PZT 50/50 (R3m, no. 160), Zr 3d5/2 core electrons by hybrid DFT (HSE06) => VBM-referenced binding energy (BE) 178.22 eV
NaCl-type barium telluride, Te 3d5/2 core electrons by hybrid DFT (HSE06) => VBM-referenced binding energy (BE) 568.02 eV
iron disilicide (Cmce, no. 64), Fe 2p core electrons, reference: LaFePO, in space group 129 by DFT (r2SCAN) => VBM-referenced binding energy (BE) 707.08 eV, binding energy shift ΔEB 0.28 eV, initial-state core-level shift -0.07 eV, final-state part of the XPS binding energy shift 0.34 eV
Bi₂Al₄O₉ (Pbam, no. 55), Bi 4f7/2 core electrons by hybrid DFT (HSE06) => VBM-referenced binding energy (BE) 155.45 eV
VMoO5 (P4/n), O 1s core level, reference: IrO2, in space group 136 by DFT (r2SCAN) => VBM-referenced binding energy (BE) 529.93 eV, binding energy shift ΔEB -0.07 eV, initial-state core-level shift -1.14 eV, final-state part of the XPS binding energy shift 1.07 eV
silver(II) hexafluoroantimonate (P1̄, no. 2), F 1s core electrons by hybrid DFT (HSE06) => VBM-referenced binding energy (BE) 679.95 eV
LiNbO3-type zinc metatitanate, O 1s core electrons, reference: IrO2, in space group 136 by DFT (r2SCAN) => VBM-referenced binding energy (BE) 528.02 eV, binding energy shift ΔEB -1.98 eV, initial-state core-level shift -3.15 eV, final-state part of the XPS binding energy shift 1.16 eV
CsNaSnO₃ (Cmcm, no. 63), Sn 3d core electrons, reference: white tin, in space group 141 by DFT (r2SCAN) => VBM-referenced binding energy (BE) 484.83 eV, binding energy shift ΔEB -0.07 eV, initial-state core-level shift -2.06 eV, final-state part of the XPS binding energy shift 1.98 eV
SrCu₂O₂ (I4₁/amd, no. 141), Sr 3d core electrons, reference: strontium, in space group 225 by DFT (r2SCAN) => VBM-referenced binding energy (BE) 132.82 eV, binding energy shift ΔEB -1.38 eV, initial-state core-level shift -2.69 eV, final-state part of the XPS binding energy shift 1.31 eV
chalcopyrite CuAlSe2 (I-42d), Cu 2p3/2 core level by hybrid DFT (HSE06) => VBM-referenced binding energy (BE) 929.50 eV
BaGeO3 (P212121), O 1s core level by hybrid DFT (HSE06) => VBM-referenced binding energy (BE) 526.72 eV
magnesium tetraboride (Pnma, no. 62), Mg 2p3/2 core electrons by hybrid DFT (HSE06) => VBM-referenced binding energy (BE) 51.04 eV
cristobalite-like GeSe2 (I-42d), Ge 3d5/2 core level by hybrid DFT (HSE06) => VBM-referenced binding energy (BE) 29.39 eV
2H-CuAlO2 (P63/mmc), Cu 2p3/2 core level by hybrid DFT (HSE06) => VBM-referenced binding energy (BE) 929.63 eV
BaTi4O9 (Pmmn), Ba 3d5/2 core level by hybrid DFT (HSE06) => VBM-referenced binding energy (BE) 773.76 eV
Ca₃GeO (Pnma, no. 62), Ge 3d core electrons, reference: germanium, in space group 227 by DFT (r2SCAN) => VBM-referenced binding energy (BE) 28.14 eV, binding energy shift ΔEB -1.22 eV, initial-state core-level shift -1.32 eV, final-state part of the XPS binding energy shift 0.10 eV
SrTa₄O₁₁ (P6₃22, no. 182), O 1s core electrons, reference: IrO2, in space group 136 by DFT (r2SCAN) => VBM-referenced binding energy (BE) 527.81 eV, binding energy shift ΔEB -2.19 eV, initial-state core-level shift -3.65 eV, final-state part of the XPS binding energy shift 1.46 eV
vysotskite (PdS) (P42/m), Pd 3d5/2 core level by hybrid DFT (HSE06) => VBM-referenced binding energy (BE) 333.78 eV
Au2S (Pn-3m), Au 4f7/2 core level by hybrid DFT (HSE06) => VBM-referenced binding energy (BE) 82.06 eV
strontium metaniobate (C2/m, no. 12), O 1s core electrons by hybrid DFT (HSE06) => VBM-referenced binding energy (BE) 526.25 eV
AlWO4 (C2/m), O 1s core level by r2SCAN+U => VBM-referenced binding energy (BE) 529.28 eV
trigonal GST-147, Sb 3d core electrons, reference: antimony, in space group 166 by DFT (r2SCAN) => VBM-referenced binding energy (BE) 528.77 eV, binding energy shift ΔEB 0.57 eV, initial-state core-level shift 0.36 eV, final-state part of the XPS binding energy shift 0.21 eV
MgCrV(PO₄)₂F₂ (P1̄, no. 2), P 2p3/2 core electrons by r2SCAN+U => VBM-referenced binding energy (BE) 134.15 eV
brownmillerite Sr₂In₂O₅ (Ima2, no. 46), O 1s core electrons by hybrid DFT (HSE06) => VBM-referenced binding energy (BE) 527.18 eV